GGA-PBEsol predicts that L12 Mg3Sn (remark: doubtful) has an electronic density of states near the Fermi level (within about 0.4 eV) of 0.433 states/eV per atom.

r²SCAN gives a neutral H interstitial in La5Sn3 (P63/mcm) (32-atom cell) an electronic density of states near the Fermi level (within about 0.4 eV) of 0.838 states/eV per atom.

LDA gives C substituting for N in HfMoN2 (P-6m2) (1 in 18) an electronic density of states near the Fermi level (within about 0.4 eV) of 0.266 states/eV per atom.

LDA gives cubic CoFe7 (Im-3m) an electronic density of states near the Fermi level (within about 0.4 eV) of 0.950 states/eV per atom, a spin polarisation in the vicinity of the Fermi level of 14.84 % and a maximum local spin moment of 2.371 μB.

r²SCAN gives trigonal Ba3N (P-31m) an electronic density of states near the Fermi level (within about 0.4 eV) of 0.767 states/eV per atom.

LDA predicts that Ga substituting for Si (site 4 of 7) in SnSi7C4Ge4 (P3m1) (14.3% Ga) has an electronic density of states near the Fermi level (within about 0.4 eV) of 0.131 states/eV per atom.

r²SCAN gives PdSe2 (Pa-3) (remark: doubtful: the average over energy may be far from the value at the Fermi level itself, and can even change the other way) an electronic density of states near the Fermi level (within about 0.4 eV) of 0.537 states/eV per atom.

MS2 gives the point defect Au(Mg)[0] in trigonal Au3Mg2 (P-3m1) (supercell size: 30 atoms) an electronic density of states near the Fermi level (within about 0.4 eV) of 0.315 states/eV per atom.

LDA predicts that NiSi2 (Fm-3m) has an electronic density of states near the Fermi level (within about 0.4 eV) of 0.289 states/eV per atom.

rev-vdW-DF2 predicts that Pb substituting for As (8-fold site) in Hf2SiAs3 (P-4m2) (1 in 12) has an electronic density of states near the Fermi level (within about 0.4 eV) of 0.309 states/eV per atom.

PBE+D3(BJ) gives the point defect S(i)[0] in hexagonal MoS4Ti (P-6m2) (supercell size: 24 atoms) an electronic density of states near the Fermi level (within about 0.4 eV) of 0.243 states/eV per atom.

GGA-PBE predicts that TiNbRu4Al2 (P4/mmm) (remark: doubtful) has an electronic density of states near the Fermi level (within about 0.4 eV) of 0.451 states/eV per atom.